DFT results

Q: What does r2SCAN+rVV10 give for Hf0.5Zr0.5O2 (Pca2₁) doped with Ge at 6.25% of the cation sublattice ((111) film at -1% biaxial strain, one quasi-random Hf15Zr15Ge2O64 cell)?
A: The mean Bader charge of Ge is 2.52 e, the mean Bader charge of Hf is 2.73 e, the mean Bader charge of Zr is 2.69 e and the mean Bader charge of O is -1.35 e.

Task: estimate the harmonic transition-state theory on r2SCAN+rVV10//rev-vdW-DF2 result for the reaction MoCp(CO)2* → Mo(CO)2* + (Cp)* on Mo(110) (remark: the same calculation in rev-vdW-DF2 missed its lab check on barriers; a much lower path may exist; DFT didn't follow the whole path).
Answer: log10 of the forward rate constant in s⁻¹ (200 °C) -5.3, log10 of the forward rate constant in s⁻¹ (300 °C) -2.1, log10 of the forward rate constant in s⁻¹ (400 °C) 0.1 and log10 of the backward rate constant in s⁻¹ (300 °C, per site at unit coverages) 3.2

Task: estimate the HSE06 ΔSCF on r2SCAN+rVV10 geometries result for a C atom (bonded to 3 H and Al; C-Al 1.95 Å) of intact adsorbed AlMe2Cl on a-HfO2 with OH coverage of 6.7 nm⁻² (coverage 0.84 per nm²) (remark: its lab check passed, but had no case like this; one small patch, and a learned potential made the glass).
Answer: core-level C 1s binding energy (from the vacuum level of the adsorbate-free surface, calibrated to one measured line) 287.49 eV

Q: What does HSE06 ΔSCF on r2SCAN+rVV10 geometries give for an F atom (in F3S; bonded to S; one of 3 alike) of reacted SF6 (split into F3S (on N) and 3 × F (on Al)) on clean (10-10) surface of AlN (coverage 1.08 per nm²) (remark: its lab check passed, but had no case like this; other products may be lower; less sure, as electrons probably drifted into a level that the hole pulls down)?
A: The core-level F 1s binding energy (from the vacuum level of the adsorbate-free surface, calibrated to one measured line) is 694.34 eV.

Q: What does RPBE//rev-vdW-DF2 give for CH3O adsorbed on Si-terminated TaSi2(10-12) (remark: the same calculation in rev-vdW-DF2 missed its lab check)?
A: The formation energy (against CH4(g), H2O(g) and H2(g)) is 0.55 eV.

Task: estimate the HSE06-D3(BJ)//r2SCAN+rVV10 result for the etch step (*Ge)SiH3 + H(g) → *Ge• + SiH4(g) (H• breaking the last Si-Ge back bond, from the Si side; once the site has reacted with 2 H2) on Si0.5Ge0.5(100)-(2×1), with one H on each dimer atom (at a site where one Si atom starts bonded to H at 1.48, H at 1.48, H at 1.49, Ge at 2.39 Å, 1.22 nm² cell) (remark: this method missed its lab check on barriers; its electronic state is in doubt; no saddle was found; one random arrangement of the alloy; semilocal DFT tends to lower or remove radicals' barriers).
Answer: overall barrier (largest rise from any state to a later one, desorption included) 0.36 eV

Task: estimate the harmonic transition-state theory on r2SCAN+rVV10//rev-vdW-DF2 result for C–C bond scission (C2* → 2 C*) on the Al–Sc-terminated (111) surface of Al3Sc (remark: the same calculation in rev-vdW-DF2 missed its lab check on barriers; an adsorbed atom has sunk below the surface).
Answer: log10 of the backward rate constant in s⁻¹ (300 °C, per site at unit coverages) -2.9

Task: estimate the rev-vdW-DF2//r2SCAN+rVV10 result for the removal of one surface atom as InCl3(g) on Cl adsorbed on clean InP(110), coverage 8.2 nm⁻² (1.47 nm² cell) (remark: not checked against measurements; a rebuilt layer, which a real surface needn't reach; an upper bound).
Answer: removal energy (at the easiest site found, with any ligands taken from the surface) 1.95 eV

Q: What does DFT-PBEsol give for polar orthorhombic (Pca21) ZrO2 with Nb on 3.12% of the cation sites and N on 1.56% of the anion sites (stress-free, one quasi-random Zr31NbO63N cell, uniform polarization reversal with oxygen crossing the cation planes, through Pbcm) (remark: not checked against measurements)?
A: The switching barrier is 131.9 meV per formula unit, the energy of the reversed state relative to the start, with the dopants left in place is 3.9 meV per formula unit and the spontaneous polarization (half the charge switched along c) is 66.0 μC/cm².

Task: estimate the HSE06 on r2SCAN geometries result for an O atom (bonded to 2 In, 1 Ga and 1 Zn; 2.91 Å from the defect) at an O vacancy (charge +2; the missing O was bonded to 1 In and 2 Zn; nearest metals In at 2.2 Å, Zn at 2.4 Å, Zn at 2.5 Å, Ga at 2.7 Å and Ga at 2.8 Å) in InGaZnO4 (amorphous) (remark: such values missed their lab check; a learned potential made the glass).
Answer: quadrupole coupling C_Q of ¹⁷O -1.67 MHz

Q: What does RPBE-D3//r2SCAN+rVV10 give for HNEt2 adsorbed on bare α-Al2O3(0001) (coverage 0.73 per nm², intact)?
A: The adsorption energy (negative if bound) is -2.14 eV.

Q: What does r2SCAN+rVV10 give for the reaction Si-H + H2O → Si-OH + H2 of one molecule with one Si-H bond in SiN:H (amorphous, H content 20 at.%, model Si44N62H26) (at one 1.48 Å bond picked as typical, with the attacked Si bonded to H at 1.48, N at 1.73, N at 1.74 and N at 1.81 Å, and the leaving H to 1 Si) (remark: the glass is a bond-switching model)?
A: The zero-point correction to the energy of the molecule beside the bond before it reacts (relative to the free gas and the empty glass) is 0.10 eV, the zero-point correction to the transition-state energy (relative to the free gas and the empty glass) is 0.03 eV and the zero-point correction to the reaction energy (from the free gas and the empty glass, with the by-product removed to the gas) is -0.16 eV.

Q: What does r2SCAN+rVV10 on rescaled r2SCAN geometries give for interstitial N in TiSi (Pnma) (under 1 bar of N2, if no compound forms) (remark: not checked against measurements)?
A: The log10 of the solubility in N atoms per host atom (100 °C) is -9.9, the log10 of the solubility in N atoms per host atom (400 °C) is -7.4 and the log10 of the solubility in N atoms per host atom (800 °C) is -6.2.

Q: What does ωB97M-V//ωB97X-D3(BJ) give for gaseous Si(CH2tBu)Cl3 (name: trichloro(neopentyl)silane) (remark: not checked against measurements)?
A: The vertical ionization energy is 10.67 eV, the adiabatic ionization energy is 9.81 eV and the anion vertical detachment energy is 2.45 eV.

Task: estimate the DFT-PBEsol result for interstitial O at the Σ5 (210)[001] symmetric tilt grain boundary in fcc Cu (one O atom per 0.14 nm² of boundary, pulled along its normal at 0 K with the lateral lattice held, 30-site bicrystal 3.6 Å across at its narrowest with boundaries 12 Å apart, strain counted from the clean bicrystal's length, tension positive) (remark: a rearranged structure's, as it has already given way in part).
Answer: normal stress (at 9% strain) 6.1 GPa, normal stress (at 12% strain) 10.3 GPa, normal stress (at 13.5% strain) 12.0 GPa and normal stress (at 14.25% strain) 12.7 GPa

Q: What does DFT-HSE06 give for an adatom of In on free-standing monolayer 1T-SnS2?
A: The most stable charge with Fermi level in mid gap is 1 e, the highest stable charge is 1 e and the lowest stable charge is 0.00 e.